Calculated properties

rutile-type silica, Al_Si center, 1/8 substitution by DFT-r2SCAN => substitution energy E_sub 0.99 eV
AlIn₂P₂Sb (I4̄m2, No. 119), Pb_In center, 1/10 substitution by DFT-r2SCAN (remark: doubtful) => substitution energy E_sub 1.38 eV
B₆N₅P (Cm, No. 8), S_N center (site 3 of 5), 1/15 substitution by DFT-PBEsol (remark: doubtful: it includes the strain energy of another functional's geometry) => substitution energy E_sub 5.51 eV
HfWO5 (Pmma), Mo substituting for W, 1 in 4 by DFT-PBEsol (remark: doubtful) => substitution energy E_sub 0.94 eV
TaNbC2 (P-6m2), S substituting for C (next to 3 Nb and 2 Ta), 1 in 16 by DFT (LDA) (remark: doubtful) => substitution energy E_sub 0.79 eV
Al₄CuRu (I422, No. 97), Ni_Cu center, 1/4 substitution by TPSS (remark: doubtful: it includes the strain energy of another functional's geometry) => substitution energy E_sub -0.79 eV
monoclinic hafnia, Zr_Hf center, 1/8 substitution by SevenNet-0 (machine-learned potential) => substitution energy E_sub 0.65 eV
Co3Ru (P63/mmc), Ir substituting for Ru, 1 in 6 by DFT-PBEsol => substitution energy E_sub -0.30 eV
face-centered cubic palladium, Zn_Pd center, 1/27 substitution by PET-OMat-S (machine-learned potential) => substitution energy E_sub -1.46 eV
Pt₃V (Pm3̄m, No. 221), Fe_V center, 1/8 substitution by DFT-r2SCAN (remark: doubtful: it includes the strain energy of another functional's geometry) => substitution energy E_sub 0.84 eV
Ge₂SSe (Pmn2₁, No. 31), N_S center, 1/8 substitution by r²SCAN+rVV10 (remark: doubtful: it includes the strain energy of another functional's geometry) => substitution energy E_sub 1.97 eV
Ga₂In₂As₃Sb (Pm, No. 6), Zn_In center (next to 3 As and 1 Sb), 1/8 substitution by DFT-PBE (remark: doubtful) => substitution energy E_sub 0.20 eV